DFT results

Within DD-RSH-CAM, a Mn_Si center in 4H-SiC (on the 2a site with 4 C neighbours at a mean 1.88 Å) is found to have a d_min(Mn–C), q = -2 of 2.09 Å and a Δr(Mn) from the lattice site, q = -2 of 0.01 Å. gaseous H2Se (name: hydrogen selenide) was studied in ωB97X-D3(BJ), where its Se–H distance (center to ligand) equals 1.463 Å and its H-Se-H bond angle equals 92 deg.